Calculated properties

Task: estimate the rVV10 result for spinel CuGa2O4 (space group Fd-3m).
Answer: density of states within about 0.4 eV of the Fermi level 0.500 states/eV per atom, spin polarisation near the Fermi level -69.76 % and largest spin moment on one atom 0.609 μB

Q: What does vdW-DF3-opt1 give for rhombohedral Y$_{2}$CS (space group R-3m)?
A: The density of states within about 0.4 eV of the Fermi level is 0.192 states/eV per atom.